| formula | space group | case | functional | remark | result |
|---|---|---|---|---|---|
| the gas-phase dissociative electron attachment e⁻ + GeH(OMe)3 → GeH(OMe)2 + OCH3⁻ | - | - | PBE0-D3(BJ)//ωB97X-D3(BJ) | not checked against measurements | thermochemical threshold at 0 K 2.27 eV |
| InTe | Fm-3m | r2SCAN structure | PBEsol + Boltzmann transport with a constant relaxation time | the same calculation in r2SCAN missed its lab check on Hall coefficients for a constant mean free path; without dispersion, so weakly bound layers or chains may lie too far apart | initial slope dρ_H/dB of the ordinary Hall resistivity at 295 K (negative if electron-like) -3.48 ×10⁻¹⁰ m³/C |
| aqueous conversion of [In(C6H5O2)(H2O)5]²⁺ (octahedral, singlet, ligand bound by 1 phenolic O, protonated at phenolic O) to [In(C6H5O2)(H2O)4]²⁺ (octahedral, singlet, ligand bound by 1 phenolic O and 1 phenolic OH, protonated at coordinated phenolic O) | - | balanced by liquid water; ligand, in any protonation state: catecholate | PBE0-D3(BJ)/SMD//B3LYP-D4 with no outer waters | not checked against measurements | ΔG⦵ at 25 °C -4.3 kJ/mol |
| SiH3(NEt2) adsorbed on Si(100)-(2×1), with one Cl on each dimer atom | - | coverage 0.85 per nm², intact | RPBE-D3//r2SCAN+rVV10 | not checked against measurements | E_ad (negative values indicate attraction to the surface) -0.36 eV |